{"formula": "2H-MoTe2 (P63/mmc) with F on 1% of the Te sites (2.6×10²⁰ cm⁻³)", "case": "bulk layered crystal, periodic array of neutral dopants, at the undoped r2SCAN+rVV10 lattice, a competing form, site symmetry 3m", "xc": "r2SCAN+rVV10", "remark": "not checked against measurements", "energy relative to the preferred form with site symmetry m [eV]": 0.17, "mean nearest-neighbor distance of F [Å]": 2.281, "displacement of F from the lattice site [Å]": 0.60, "magnetic moment per dopant [μB]": 0.95}